- Tl2ZnPdF6 in P4/mmm: r2SCAN meta-GGA electrons per atom (filled shells, Pd 4d) 8.3, band centre from the valence band top (filled shells, Pd 4d) -1.75 eV, electrons per atom (filled shells, F 2p) 5.7, band centre from the valence band top (filled shells, F 2p) -3.86 eV
- Tl2PtI5 in No. 69: r²SCAN+rVV10 plasma frequency 2.27 eV, rms Fermi velocity 11.0 ×10⁵ m/s, resistivity times mean free path 105 ×10⁻¹⁶ Ω m², lowest plasma frequency 0.07 eV, highest plasma frequency 3.93 eV, resistivity times mean free path along best axis 35.2 ×10⁻¹⁶ Ω m²